Simulation summary

At the MS2 level, ZrHfCN (#160) shows an electronic density of states near the Fermi level (within about 0.2 eV) of 0.230 states/eV per atom and a Fermi-surface average of vF of 8.874 10⁵ m/s.
According to r2SCAN, TiCo₂Al (#123) has an electronic density of states near the Fermi level (within about 0.2 eV) of 0.303 states/eV per atom, a Fermi-surface average of vF of 4.403 10⁵ m/s, a near-EF spin polarization of 94.66 %, an isotropic shear modulus μ (Hill approximation) of 111.8 GPa, a Hill Young's modulus EH of 277.1 GPa and an elastic constant C11 of 337.3 GPa.
At the PBE level, ScAlN2 (R-3m) shows a ΔHf of -1.49 eV per atom.
At the HSE06 level, MgZn3Se2Te2 (Pm) shows a calculated lowest direct band-gap energy E_dir of 2.050 eV.
According to PBEsol, NbW₂ (#164) has a ρ of 15.76 g cm⁻³, an average nearest-neighbour interatomic distance of 2.756 Å, a unit-cell parameter a of 4.509 Å, a lattice parameter c of 2.757 Å and an avg. NN distance at the Nb site (8 neighbors) of 2.762 Å.
At the r2SCAN level, ordered Mo₀.₂₅W₀.₇₅ (#225) (using the Nb₃Mo cell parameters) (remark: doubtful) shows a Fermi-surface average of vF of 5.083 10⁵ m/s.
At the PBEsol level, CsPbBr₂I (#123) shows a unit-cell parameter a of 5.881 Å, a lattice parameter c of 6.283 Å, a ρ of 4.790 g cm⁻³, an average nearest-neighbour interatomic distance of 3.224 Å, a min. Pb–1NN distance of 2.940 Å and a distance from lead to the furthest atom in its first coordination sphere of 3.141 Å.
At the GFN1-xTB (tight binding) level, Ti₃NbN₄ (#123) (ε_[110] = +1.2%, uniaxial) shows a volume of 8.6 Å³ per atom.
According to TPSS, Pb₂ZrSnO₆ (#123) (at 4 GPa) has a conduction-band effective mass of 0.27 m_e.
At the MACE-MPA-0+D3(BJ) (machine-learned potential) level, BiSbSeTe₂ (#11) shows an isotropic shear modulus μ (Hill approximation) of 17.75 GPa and a Hill Young's modulus EH of 45.32 GPa.
At the PBE+U level, Sr3CoAlO6 (R-3c) shows a magnetic moment per atom of 0.00 μB/atom.
At the Tersoff (force field) level, 51R-SiC (#160) (ε_[0001] = -0.75%, uniaxial) shows a total energy per atom referenced to zero strain of 0.997 meV per atom and a uniaxial stress (tension positive) of -4.240 GPa.
At the LDA level, ordered W₀.₂₅Mo₀.₇₅Se₂ (#187) (+3% shear, axes [0001] and [112̄0]) shows a total energy per atom referenced to zero strain of 1.250 meV per atom and a shear stress τ of 0.687 GPa.
According to LDA, ordered SnZnSe₁.₅Te₀.₅ (#123) (remark: without LO-TO splitting) has a maximum zone-center phonon frequency (no LO-TO splitting) of 154 cm^-1.
At the PBEsol level, AgS (F-43m) shows an electronic density of states near the Fermi level (within about 0.2 eV) of 0.858 states/eV per atom, a Fermi-surface average of vF of 4.959 10⁵ m/s, an isotropic shear modulus μ (Hill approximation) of 4.72 GPa, a Hill Young's modulus EH of 13.87 GPa, an elastic constant C11 of 75.16 GPa and an elastic constant C12 of 71.45 GPa.
According to PBE, ScVSi₂ (#26) has a calculated band-gap energy of 0.00 eV.